First-principles data

We ran DFT-r2SCAN on Cl on S's site next to N on S's site in 2H-WS2 [P63/mmc] (2H polytype, at the measured lattice, charge 0, C3v symmetry) and found that its mean distance from N to 3 W neighbours (for the defect's N) is 1.998 Å and its net spin moment is 0 μB.